formula & system & method & remark & mean optical dielectric constant \\
\hline
tetragonal Hf0.5Zr0.5O2:Ca,Ta (P42/nmc, 6.25% Ca and 12.5% Ta relative to all cations) & zero pressure, one Hf13Zr13Ta4Ca2O64 SQS & r²SCAN & not checked against measurements; the tetragonal cell is distorted, and is tetragonal only on average & 4.80 \\
monoclinic (P21/c) ZrO2 with Y on 3.12% of the cation sites and Cl on 1.56% of the anion sites & stress-free, one quasi-random Zr31YO63Cl cell & HSE & not checked against measurements & 4.53 \\